Simulation summary

[WC] Ba₂CrTaSO₅ (I4mm, No. 107) (remark: not the ground state; doubtful: it includes the strain energy of another functional's geometry): formation energy = -2.64 eV/atom
[r²SCAN+D3(BJ)] Al₄SeS₃Cl₄ (P1, No. 1): formation energy = -1.49 eV/atom
[MACE-MPA-0+D3(BJ) (machine-learned potential)] CsPbAlCl₆ (P312, No. 149): formation energy = -1.73 eV/atom
[BEEF-vdW] La₂Cu₂Sn (Immm, No. 71): formation energy = -0.45 eV/atom
[GGA-PBEsol] Ta₂V₄C₃N₃ (P3m1, No. 156) (remark: doubtful: two programs disagree under PBEsol): formation energy = -0.81 eV/atom
[MACE-MPA-0 (machine-learned potential)] NaCl-type strontium oxide: formation energy = -2.86 eV/atom; vs experimental value: formation enthalpy -592 kJ/mol (NaCl type, 298 K)
[HSE06] CaAlAs (I4/mmm): formation energy = -0.66 eV/atom
[RPA@r²SCAN] NaH₂N (Pmmn, No. 59): formation energy = -0.36 eV/atom; vs experimental value: NaH2N (Fddd): formation enthalpy -123.8 kJ/mol, or -0.3208 eV/atom (298.15 K)
[N12] LuAgSSe (R-3m, No. 166): formation energy = -1.07 eV/atom
[HSE06] CdZnTe₂ (Pmc2₁, No. 26): formation energy = -0.60 eV/atom
[PET-OMat-S (machine-learned potential)] sodium hexachloroplumbate (Na₂PbCl₆) (P-3m1, No. 164): formation energy = -1.28 eV/atom
[LDA] TaNb₃W₂C₃ (P3m1, No. 156) (remark: doubtful: it includes the strain energy of another functional's geometry): formation energy = -0.44 eV/atom